r2SCANh gives Heusler Ru2TaAl in Fm-3m a volume per atom of 14.4 Å³/atom.

r2SCAN+rVV10 with independent particles and HSE06's gap, at long wavelengths predicts that Li6MgTe4 in Cmcm (gap: HSE06, wavelength: 589, thickness: 500) has a zero-frequency IPA refractive index n(0) of 2.19 and an IPA birefringence Δn(0) in the static limit of 0.022.